- V₂Mo₆Cr [P3̄m1]: DFT (r2SCAN) resistivity × MFP, worst axis 8.86 ×10⁻¹⁶ Ω m²
- Ba₂AgZn₃Ga₄ [P4̄m2]: DFT (r2SCAN) resistivity × MFP, worst axis 23.5 ×10⁻¹⁶ Ω m²
- Cs₂Rb₃IrO₆ [C2/m]: DFT (r2SCAN) resistivity × MFP, worst axis 166 ×10⁻¹⁶ Ω m², spin polarization of the current 100 %
- Mn₃Ni₃As₂P [P6̄2m]: DFT (r2SCAN) resistivity × MFP, worst axis 40.0 ×10⁻¹⁶ Ω m²